Formula & Space group & System & Method & Remark & Result \\
\hline
W-Ru-Ir-Co compound WRuIrCo & Pmmm, No. 47 & - & HSE06 & - & average DOS within approximately ±0.2 eV of the Fermi level 0.294 states/eV per atom; mean Fermi velocity ⟨v$_F$⟩ 6.464 10⁵ m/s; VRH shear modulus G 218.3 GPa; E$_{Hill}$ 542.7 GPa; isotropic Poisson ratio (VRH) 0.243; isotropic aggregate V$_P$ 6.168 km/s \\
V-Pd compound V$_5$Pd & Cmmm, No. 65 & - & rev-vdW-DF2 & - & average DOS within approximately ±0.2 eV of the Fermi level 0.927 states/eV per atom \\
Mn-Ni compound Mn$_3$Ni$_2$ & Immm, No. 71 & - & PBEsol & - & average DOS within approximately ±0.2 eV of the Fermi level 1.444 states/eV per atom; spin polarization near the Fermi level 13.68 %; VRH shear modulus G 94.74 GPa; E$_{Hill}$ 252.9 GPa; max. atomic spin moment m$_s$ 0.421 μ_B; isotropic Poisson ratio (VRH) 0.335 \\
CGe$_5$Si$_2$ & P3m1, No. 156 & - & HSE06 & - & average DOS within approximately ±0.2 eV of the Fermi level 0.048 states/eV per atom \\
lutetium zirconium nitride (LuZr$_3$N$_4$) & Pm-3m, No. 221 & - & WC & - & average DOS within approximately ±0.2 eV of the Fermi level 0.289 states/eV per atom \\
ditantalum silicide (Ta$_2$Si) & I4/mcm, No. 140 & ε$_{biax}$ = +2.4% in the (110) plane & optB86b-vdW & - & average DOS within approximately ±0.2 eV of the Fermi level 0.572 states/eV per atom \\
molybdenum ruthenium phosphide (MoRuP) & P-62m, No. 189 & - & vdW-DF & doubtful: the average over energy may be far from the value at the Fermi level itself, and can even change the other way & average DOS within approximately ±0.2 eV of the Fermi level 1.035 states/eV per atom \\
tetragonal CuO$_2$Sr & - & - & HSE06 & - & average DOS within approximately ±0.2 eV of the Fermi level 0.140 states/eV per atom \\